MACE-MPA-0 (machine-learned potential) predicts that ordered Ti₄Mo₀.₅W₀.₅Rh₃ (space group I4/mmm) has a cell volume per atom of 15.2 Å^3/atom. HSE06 gives GaVF₃ (space group Pm3̄m) an a of 4.146 angstrom, a mass per unit volume of 4.141 g/cm3, an avg. NN distance rNN of 2.245 angstrom, a shortest F–neighbor distance in the first coordination shell of 2.073 angstrom and a longest F bond length in the first coordination shell of 2.073 angstrom. r²SCAN predicts that Cr₁₀W (space group C2/m) (+1% equibiaxial strain in (010)) has an a of 9.142 angstrom, a lattice parameter b of 2.856 angstrom, a lattice constant c of 10.45 angstrom, a mass per unit volume of 8.878 g/cm3, an avg. NN distance rNN of 2.465 angstrom and a shortest W–neighbor distance in the first coordination shell of 2.540 angstrom. HSE06 gives CdPb₂NSb (space group P4/mmm) a calculated electronic band gap of 0.00 eV. PBEsol predicts that AlGa₄BAs₆ (space group P3m1) (+2% equibiaxial strain in (112̄0)) has a strain-induced change in total energy of 8.143 meV atom⁻¹ and a mean biaxial stress (tension positive) of 3.021 GPa. r²SCAN gives SnCd3STe3 (space group P3m1) (remark: doubtful: the gap is so narrow that the bands may be crossed or inverted) a calculated electronic band gap of 0.13 eV. r²SCAN gives Cu₅Zn₂Ni (space group Pmmm) a cell volume per atom of 11.8 Å^3/atom. HSE06+BSE gives BiSr₂SbO₆ (space group R3̄) a median energy of optical excitations of 6.684 eV. r²SCAN gives YTeF (space group P63/mmc) a cell volume per atom of 24.5 Å^3/atom. rev-vdW-DF2 predicts that PS3F (space group Pc) has a reciprocal of the direction-averaged inverse hole effective mass of 1.114 m_e. PBEsol predicts that OsCoYGe₂ (space group I4̄m2) has an E_form of -0.53 eV per atom. HSE06 predicts that NiAs-type NbS has a density of states within about 0.2 eV of the Fermi energy of 0.512 states/eV per atom and a Fermi-surface average of vF of 7.262 10⁵ m/s. r²SCAN predicts that MoNb₅ (space group P4/mmm) (applied [001]–[110] shear of +5.4%) has a density of states within about 0.2 eV of the Fermi energy of 1.135 states/eV per atom, a strain-induced change in total energy of 3.554 meV atom⁻¹ and a shear stress σs of 1.430 GPa. evGW0@PBEsol gives ordered Li₄Sn₀.₅Si₀.₅O₄ (space group Amm2) a calculated minimum direct band gap of 6.458 eV. r²SCAN gives Al₅W (space group R32) a density of states within about 0.2 eV of the Fermi energy of 0.250 states/eV per atom. r²SCAN predicts that Mo4WAl (space group C2/m) (-1% biaxial strain in the (001) plane) has a longest Mo bond length in the first coordination shell of 3.231 angstrom and a relative change in the (001) interplanar spacing of 0.839 %. HSE06 predicts that RhTa (space group R3̄m) has a cell volume per atom of 15.9 Å^3/atom. r²SCAN gives TaNb2Ni2Al7 (space group Cm) (+1.5% uniaxial strain along [010]) an a of 13.51 angstrom, a lattice parameter b of 5.474 angstrom, a lattice constant c of 4.914 angstrom, a mass per unit volume of 6.165 g/cm3, an avg. NN distance rNN of 2.646 angstrom and a shortest Al–neighbor distance in the first coordination shell of 2.591 angstrom. BEEF-vdW predicts that SnCr₃ (space group Pm3̄n) (lattice fixed to that of Cr₃Al) has a maximum spin magnetic moment on a single atom of 0.000 Bohr magnetons, a VRH Poisson's ratio of 0.321, a longitudinal sound speed in the polycrystalline material of 7.411 km/s, a S-wave velocity of the polycrystalline material of 3.804 km/s and a Debye temperature derived from elastic moduli of 552.0 K. r²SCAN gives BiCuBaS₃ (space group P2₁/m) a shortest S–neighbor distance in the first coordination shell of 2.364 angstrom and a longest S bond length in the first coordination shell of 3.204 angstrom. mBEEF gives PbW₃ (space group Pm3̄n) (+1.5% equibiaxial strain in (111)) a cell volume per atom of 17.0 Å^3/atom. SevenNet-l3i5 (machine-learned potential) gives Ni₇PdPtCo₃ (space group Pmmm) a frequency of the lowest Γ-point optical mode (negative values denote imaginary frequencies) of 85.48 cm⁻¹. PET-OMat-S (machine-learned potential) gives TaMnC (space group P-62m) (remark: without LO-TO splitting) a maximum zone-center phonon frequency (no LO-TO splitting) of 515 cm⁻¹. TM gives AlW₂ZrC₂ (space group P6₃/mmc) a cell volume per atom of 12.9 Å^3/atom. QSGW gives Cd2GaBiO6 (space group R3) a calculated electronic band gap of 2.14 eV. PBEsol predicts that Cu₂AlYO₂Se₂ (space group P4mm) has a density of states within about 0.2 eV of the Fermi energy of 0.094 states/eV per atom. RPA@r2SCAN gives AlZn₂LiO₄ (space group I4̄2m) (remark: doubtful: it includes the strain energy of another functional's geometry) an E_form of -2.36 eV per atom. r²SCAN gives La4Ni6Pt2SiGe7 (space group I-42m) an a of 5.933 angstrom, a lattice constant c of 19.83 angstrom, a mass per unit volume of 8.730 g/cm3 and an avg. NN distance rNN of 2.574 angstrom. r2SCAN-L gives Cu₄Pt₃Ta₃ (space group P3m1) a density of states within about 0.2 eV of the Fermi energy of 0.540 states/eV per atom. SOGGA11-X gives AgAlZrTe4 (space group I-4) a calculated minimum direct band gap of 3.542 eV. SG4 gives C₄Cl₂F₆Te (space group C2/c) (remark: doubtful: it includes the strain energy of another functional's geometry) an E_form of -0.76 eV per atom. r²SCAN gives NiCoGeSi (space group Pm) (-1% equibiaxial strain in (001)) an a of 5.111 angstrom, a lattice parameter b of 3.252 angstrom, a lattice constant c of 5.894 angstrom, a mass per unit volume of 7.402 g/cm3, an avg. NN distance rNN of 2.277 angstrom and a shortest Si–neighbor distance in the first coordination shell of 2.235 angstrom.